Within GGA-PBEsol, NbNi₅ (space group Cmmm, no. 65) (remark: without LO-TO splitting) is found to have a highest-frequency Γ mode without LO–TO splitting of 274 cm-1.
Within r²SCAN, CaAgInSi2 (space group I-4m2) is found to have a calculated density of 5.066 g/cm3, a mean nearest-neighbour distance of 2.663 Å, a unit cell dimension a of 4.407 Å, a c lattice constant of 10.76 Å and a mean distance between the indium site and the 4 closest atoms of 2.686 Å.